Simulation summary

formula, symmetry, method, formation energy [eV per atom], expt.
ScPtGe2As5, P1, r²SCAN+rVV10, -0.53, -
B33 nitinol, Cmcm, r2SCAN, -0.40, "TiNi (B2, Pm-3m): formation enthalpy -67.7 kJ/mol, or -0.351 eV/atom (298.15 K, calorimetry)"
Ba-Al-Sn compound BaAlSn3, P-3, r2SCAN, -0.33, -
palladium(III) oxide, P2/m, r2SCAN, -0.51, -